DFT results

With r2SCAN, we obtain for LaY2Cu3O6 [No. 12] a mixing energy relative to YCuO2 and LaCuO2 in the R-3m structure of 8.990 meV/atom.